Compound & Space group & System & Theory & Remark & E_f [eV] \\
\hline
Ge2N8Si3Zr & Imm2 & neutral nitrogen vacancy (V_N) (next to 1 Ge, 2 Si and 1 Zr), relative to the pure elements, supercell of 28 atoms & SevenNet-l3i5 (machine-learned potential) & - & 2.10 \\
Al4C6Nb3 & R-3m & neutral carbon vacancy (V_C) (next to 3 Al and 3 Nb), relative to the pure elements, supercell of 52 atoms & GGA-PBEsol & - & 0.77 \\
CuGeO3 & - & neutral oxygen vacancy (V_O) (site 2 of 3) in a sheet, relative to the pure elements, supercell of 30 atoms & GAM & not the ground state; doubtful: it includes the strain energy of another functional's geometry & 2.59 \\
BaNPt & P4_2/mmc & neutral nitrogen vacancy (V_N), relative to the pure elements, supercell of 24 atoms & HSE & doubtful: it includes the strain energy of another functional's geometry & 1.79 \\
ZnCr2SnO6 & R3 & neutral Cr vacancy (site 2 of 2), 40-atom cell, from the pure elements & r²SCAN & - & 6.62 \\
Ga2AlBP4 & P3m1 & neutral Ga vacancy (site 1 of 2), 32-atom cell, from the pure elements & r²SCAN+rVV10 & doubtful & 3.89 \\
Ca2CoSn8 & P4/mmm & neutral Sn vacancy (site 2 of 3), 33-atom cell, from the pure elements & r²SCAN & - & 0.32 \\
CuI & - & neutral I vacancy in a sheet, 36-atom cell, I-rich & HSE & doubtful: it includes the strain energy of another functional's geometry & 3.27 \\
Cu8PdSc3 & P3m1 & neutral scandium vacancy (V_Sc) (next to 12 Cu, 1 Pd and 3 Sc), relative to the pure elements, supercell of 36 atoms & r²SCAN+SOC & doubtful: it includes the strain energy of another functional's geometry & 2.43 \\
LaRh4Sb3Sr2 & P-4m2 & neutral strontium vacancy (V_Sr), relative to the pure elements, supercell of 30 atoms & optB88-vdW & doubtful: it includes the strain energy of another functional's geometry & 3.04 \\
Hf5Sb3 & Fmmm & neutral antimony antisite on the hafnium site (Sb_Hf) (4-fold site), 32-atom supercell, Hf-rich conditions & GGA-PBEsol & - & 4.70 \\
MgO8Cl2 & P21/c & neutral O vacancy (site 4 of 4), 44-atom cell, from the pure elements & r²SCAN & - & 0.95 \\
CsIO6Ti & P312 & neutral interstitial cesium (Cs_i), relative to the pure elements, supercell of 27 atoms & LDA & doubtful: it includes the strain energy of another functional's geometry & -2.49 \\
B4MoNbTa2 & Amm2 & neutral boron vacancy (V_B) (site 3 of 3), relative to the pure elements, supercell of 24 atoms & r²SCAN+SOC & doubtful: it includes the strain energy of another functional's geometry & 2.18 \\
HfIr6Si4 & P-6m2 & neutral iridium vacancy (V_Ir) (11-fold site), relative to the pure elements, supercell of 33 atoms & GGA-PBEsol & - & 1.38 \\
Nb5B2As & Fmmm & neutral B interstitial, 32-atom cell, from the pure elements & r²SCAN & - & 2.40 \\
Pd2V3 & I4/mmm & neutral vanadium vacancy (Vac_V) (8-fold site), 25-atom supercell, V-rich conditions & r²SCAN & - & 2.68 \\
CuSO4 & - & neutral O vacancy (2-fold site) in a sheet, 24-atom cell, from the pure elements & TM & doubtful: it includes the strain energy of another functional's geometry & 2.49 \\
LaO3Y & P-6m2 & neutral yttrium vacancy (V_Y), relative to the pure elements, supercell of 30 atoms & r²SCAN & - & 12.93 \\
ordered ScHf0.5Zr2Ti0.5 & P4/mmm & neutral helium interstitial (He_i), relative to the pure elements, supercell of 32 atoms & r²SCAN+D3(BJ) & doubtful: it includes the strain energy of another functional's geometry & 1.88 \\
Pt2SSe5Sn & P3m1 & neutral sulfur vacancy (V_S), relative to the pure elements, supercell of 36 atoms & HSE06+D3(BJ) & doubtful: it includes the strain energy of another functional's geometry & 2.48 \\
CGe8Sn & Cm & neutral interstitial germanium (Ge_i), relative to the pure elements, supercell of 30 atoms & GGA-PBEsol & doubtful: the reference from which the result counts may be unsound & -0.99 \\
Fe3Hf2Sn & P6_3/mmc & neutral iron vacancy (V_Fe), relative to the pure elements, supercell of 36 atoms & GGA-PBEsol & - & 2.46 \\
GaIn3La3 & P-1 & neutral lanthanum vacancy (V_La) (8-fold site), relative to the pure elements, supercell of 28 atoms & WC & doubtful: it includes the strain energy of another functional's geometry & 2.92 \\